MnB [Cmcm, No. 63], (001) biaxial strain, ε = +2% by HSE06 hybrid DFT -> density of states N(E) averaged over approximately EF ± 0.2 eV 0.260 states/eV per atom, spin polarisation of the electronic states near the Fermi level -10.96 %, maximum site-projected spin moment 2.750 Bohr magnetons
cubic TiSrO3 by HSE06 hybrid DFT (remark: doubtful) -> hole conductivity effective mass (directional harmonic mean) 1.100 m_0
AlTi2C MAX phase [P6_3/mmc, No. 194] by PBEsol+DMFT -> highest long-lived on-site d-electron moment in the paramagnetic (PM) phase 0.084 Bohr magnetons, largest instantaneous d-shell magnetic moment 1.553 Bohr magnetons, quasiparticle mass enhancement 1.103
Co3Hf2Ge [P6_3/mmc, No. 194] by SevenNet-0 (machine-learned potential) -> second-order elastic constant C44 45.56 GPa, VRH Poisson's ratio 0.362, vL (polycrystal) 4.733 km s⁻¹, aggregate shear-wave velocity VS 2.204 km s⁻¹, elastic Debye temperature θD 305.6 K
RuAsP [P2/m] by DFT (PBEsol) -> calculated bandgap energy 0.15 eV [experiment: RuAsP (phase not stated): band gap 0.8 eV]
Mn2C [P6_3/mmc, No. 194] by vdW-DF-C09 -> volume per atom 8.7 Å³/atom
FeMgIn3 [Pm-3m] by GW (G0W0 from PBEsol) (remark: not the ground state; doubtful) -> calculated bandgap energy 0.00 eV
In2PAs [P3m1, No. 156] by GFN1-xTB (tight binding) -> bulk modulus B0 61 GPa
In3Al2PSb4 [C2], +3% biaxial strain in the (001) plane, other dimensions held by PET-OMAD-S (machine-learned potential) -> ΔE vs. the undeformed cell 17.93 meV per atom, average in-plane normal stress (+ tensile, − compressive) 2.991 GPa
Ir3Te4 [R-3m], -1.6% biaxial strain in the (11-20) plane by BLYP -> density of states N(E) averaged over approximately EF ± 0.2 eV 0.899 states/eV per atom
Ni2NpGe2 [P4/mmm, No. 123], +1.5% axial strain along [001] at fixed cross-section by DFT (PBEsol) (remark: doubtful) -> uniaxial stress (tension positive) 2.749 GPa
Au3Pd [I4/mmm], on the lattice of Au3Cu by HSE06 hybrid DFT (remark: doubtful) -> ⟨vF⟩ 12.10 10⁵ m/s